Computed values

[r2SCAN] asymmetric 33.6° grain boundary (-2 -13 5)/(-3 -3 2) (Σ33) in L12 Zr3Al (remark: a lower structure may exist; may depend on the cell's size): Vxs/A = 0.21 Å, shortest Al–Al interatomic distance = 2.57 Å, minimum Al–Zr separation = 2.72 Å, shortest Zr–Zr interatomic distance = 2.76 Å